Computed values

r2SCAN+SOC predicts that InBNSb [P3m1] (+2.4% (0001) biaxial strain, out-of-plane dimension fixed) has a density of states within about 0.2 eV of the Fermi level of 0.120 states/eV per atom.